At the DFT-r2SCAN level, Mg3Ru2O9 (P-1, #2) shows a bulk modulus B of 94 GPa.
At the r²SCAN+U level, VO(SeO3) (P2_1/c, #14) shows a bulk modulus B of 61 GPa.